| Compound | Space group | System | Functional | Remark | Result |
|---|---|---|---|---|---|
| Sc2SbS | Pnma | - | PET-MAD-S 1.6 (machine-learned potential) | - | Voigt–Reuss–Hill shear modulus 49.65 GPa; VRH-averaged elastic modulus E 123.0 GPa; Poisson's ratio (Voigt–Reuss–Hill average) 0.238; polycrystalline longitudinal sound velocity 5.609 km/s; polycrystalline transverse sound velocity 3.288 km/s; Debye temperature from elastic constants 387.1 K |
| CsRbSr$_{2}$Cl$_{6}$ | Cmmm | - | TPSS | doubtful: the cell and its end members may not have kept one structure | energy relative to the composition-weighted average of CsSrCl$_{3}$ and RbSrCl$_{3}$ in their P4/mbm forms 1.252 meV/atom |
| LiFeSiO$_{4}$ | Pc | neutral V$_\text{O}$ center (site 3 of 4), 28-atom host supercell | HSE06 | doubtful | computed widest band gap in the vicinity of the Fermi level 1.891 eV |
| RhCo4 | R-3m | (10-11) surface, 8.8 Å film | MACE-MPA-0 (machine-learned potential) | - | surface energy 2.30 J/m² |
| MgCuP | F-43m | - | LDA | doubtful: it includes the strain energy of another functional's geometry | ΔH$_{f}$ -0.38 eV/atom |
| TiV$_{5}$ (100) | Cmmm | 4.3 Å thick film | HSEsol | - | work function Φ 4.50 eV |
| Fe4PdNi7 | Cmmm | - | PBEsol | - | computed VBM–CBM gap 0.00 eV |
| InAl$_{3}$AsSb$_{3}$ (010) | Cm | 10.8 Å thick film | PBEsol | - | valence band maximum below the vacuum level 4.89 eV |
| FeCoNi2 | P4/mmm | - | PBEsol | - | mean density of states in a window of roughly ±0.4 eV centred on E$_{F}$ 0.845 states/eV per atom; spin polarization P close to the Fermi level -43.65 %; largest single-site spin moment (m$_{max}$) 2.724 μB |
| MoIrAl (100) | Imma | 13.7 Å thick film | GAM | - | surface energy 2.26 J/m² |
| MgCu$_{2}$O$_{4}$ | Imma | - | LDA | - | mean density of states in a window of roughly ±0.4 eV centred on E$_{F}$ 0.759 states/eV per atom; largest single-site spin moment (m$_{max}$) 0.000 μB |
| Ru$_{3}$GeSi$_{2}$ | P4/mmm | - | r2SCAN | - | ΔH$_{f}$ -0.49 eV/atom |
| BaMg$_{3}$ (110) | Fm-3m | 11.0 Å thick film | HSE06 | doubtful: it includes the strain energy of another functional's geometry | surface energy 0.48 J/m² |
| Ta$_{3}$IrRh$_{2}$ | P4/mmm | - | r2SCAN | - | ΔH$_{f}$ -0.55 eV/atom |
| CoGe$_{2}$ (cobalt digermanide) | I4/mcm | (101) facet, 3.8 Å thick film | r2SCAN | - | mean density of states in a window of roughly ±0.2 eV centred on E$_{F}$ 0.750 states/eV per atom |
| orthorhombic CsO4I | Pnma | (001) surface, 21.6 Å film | WC | - | computed VBM–CBM gap 3.10 eV |
| In$_{5}$P$_{2}$As$_{2}$Sb (010) | Cm | 8.6 Å thick film | mBEEF | - | computed VBM–CBM gap 1.29 eV |
| Hg$_{4}$Si$_{3}$GeS$_{4}$ | Cm | - | PET-OMAD-S (machine-learned potential) | - | ΔH$_{f}$ -0.13 eV/atom |
| Ti$_{5}$Ir$_{3}$ | P4/mmm | Ru$_\text{Ir}$ center (site 2 of 2), 1-in-12 replacement | PBEsol | - | mean density of states in a window of roughly ±0.4 eV centred on E$_{F}$ 0.704 states/eV per atom |
| NaTlO$_{2}$ | P6$_{3}$/mmc | Hg$_\text{Na}$ center, 1-in-8 replacement | LDA | doubtful: it includes the strain energy of another functional's geometry | substitution energy 2.59 eV |
| PdCuBr6 | C2/m | - | HSE06+D3(BJ) | - | total magnetic moment per atom 0.12 μB/atom |
| Ti$_{2}$Ni$_{3}$Cu$_{3}$ (10-10) | R32 | 7.8 Å thick film | HISS | doubtful: it includes the strain energy of another functional's geometry | surface energy 2.21 J/m² |
| Sr$_{2}$PdCuAs$_{2}$ (11-20) | P-6m2 | 4.2 Å thick film | r2SCAN | - | work function Φ 3.53 eV |
| Cd$_{2}$Zn$_{3}$S$_{2}$Se$_{3}$ | R3m | - | r2SCAN | - | mean atomic volume 23.7 A^3/atom |